Simulation summary

monoclinic ZrO2, Hf–F defect pair (Hf_Zr–F_O), charge 0, spin 1/2, on the O site with 3 Zr at a mean 2.09 Å, about C1 symmetry, nucleus: Zr with 7 O at 2.04 to 2.28 Å, 3.37 Å from the atom with the most spin / PBEsol on HSE06 geometries (remark: not checked against measurements) / e²qQ/h (⁹¹Zr) -20.1 MHz
ordered Hf0.5Zr0.5O2 in Pc, #7, Sc–N defect pair (Sc_Hf–N_O), polar orthorhombic phase, Hf and Zr in alternate (001) planes, charge +1, spin 1/2, on the O site with 2 Hf and 1 Zr at a mean 2.11 Å, about C1 symmetry, nucleus: Zr with 6 O at 2.04 to 2.24 Å and 1 N at 2.21 Å, 2.21 Å from the atom with the most spin / PBEsol on HSE06 geometries / e²qQ/h (⁹¹Zr) 25.8 MHz / Voronoi spin population of the atom -0.007 electrons